| formula | symmetry | method | result |
|---|---|---|---|
| AuSbO4 | C2/c | r²SCAN shifted to the HSE06 gap | refractive index along the b axis at 589 nm 2.03; n(589 nm) at 24° from c 2.06; n(589 nm) at 28° from the a axis 2.22 |
| C15H19N | P-1, no. 2 | r²SCAN+rVV10 shifted to the HSE06 gap | principal refractive index at 589 nm (33° from b) 1.61; n(589 nm) at 46° from the a axis 1.75; n(589 nm) at 37° from c 1.84 |
| bulk Janus 3R-MoSSe | - | r²SCAN+rVV10 shifted to the HSE06 gap | refractive index for 589 nm light polarised normal to the c axis 4.97; index of refraction along c at a wavelength of 589 nm 3.33 |
| Hf2O12P2S | Cc, no. 9 | r²SCAN shifted to the HSE06 gap | n(589 nm) at 51° from the a axis 1.63; refractive index along the b axis at 589 nm 1.64; n(589 nm) at 16° from c 1.64 |
| CdMgSeTe | Cc, no. 9 | r²SCAN+rVV10 shifted to the HSE06 gap | n(589 nm) at 11° from c 2.57; refractive index along the b axis at 589 nm 2.58; n(589 nm) at 47° from the a axis 2.58 |
| Cl2ErI | C2/m, no. 12 | r²SCAN+rVV10 shifted to the HSE06 gap | n(589 nm) at 38° from c 1.85; n(589 nm) at 49° from the a axis 1.95; refractive index along the b axis at 589 nm 1.96 |
| SiTe | C2, no. 5 | r²SCAN+rVV10 shifted to the HSE06 gap | refractive index along the b axis at 589 nm 1.63; n(589 nm) at 37° from c 3.34; n(589 nm) at 17° from the a axis 3.44 |
| CaInF3 | R3m | r²SCAN shifted to the HSE06 gap | refractive index for 589 nm light polarised normal to the c axis 1.83; index of refraction along c at a wavelength of 589 nm 1.82 |
| F4OZn3 | Cc, no. 9 | r²SCAN shifted to the HSE06 gap | n(589 nm) at 11° from c 1.62; n(589 nm) at 31° from the a axis 1.65; refractive index along the b axis at 589 nm 1.66 |
| ClLaO2Pb | P21/m, no. 11 | r²SCAN shifted to the HSE06 gap | index of refraction at 589 nm approximately perpendicular to the bc-plane 2.00; n(589 nm) at 5° from c 2.06; refractive index along the b axis at 589 nm 2.07 |
| TlRa2LaCu2O7 | Pmm2 | r²SCAN shifted to the HSE06 gap | index of refraction along a at a wavelength of 589 nm 2.74; refractive index along the b axis at 589 nm 2.29; index of refraction along c at a wavelength of 589 nm 2.75 |
| C16H14CdN4O2Se2 | P21/c, no. 14 | r²SCAN+rVV10 shifted to the HSE06 gap | n(589 nm) at 31° from c 1.65; refractive index along the b axis at 589 nm 1.81; n(589 nm) at 34° from the a axis 2.10 |
| O5Rb5Sb | C2, no. 5 | r²SCAN shifted to the HSE06 gap | refractive index along the b axis at 589 nm 1.70; n(589 nm) at 29° from the a axis 1.78; n(589 nm) at 49° from c 1.81 |
| Ba2Cr2CuF14 | C2/c, no. 15 | r²SCAN+U shifted to the HSE06 gap | n(589 nm) at 39° from the a axis 1.72; n(589 nm) at 37° from c 4.98; refractive index along the b axis at 589 nm 5.04 |
| C11H9F3RuS | P-1, no. 2 | r²SCAN+rVV10 shifted to the HSE06 gap | n(589 nm) at 29° from the a axis 1.71; n(589 nm) at 31° from c 1.77; principal refractive index at 589 nm (14° from b) 1.97 |
| Li2CuH3 | C2/c | r²SCAN shifted to the HSE06 gap | refractive index along the b axis at 589 nm 2.21; n(589 nm) at 21° from c 2.30; n(589 nm) at 18° from the a axis 2.49 |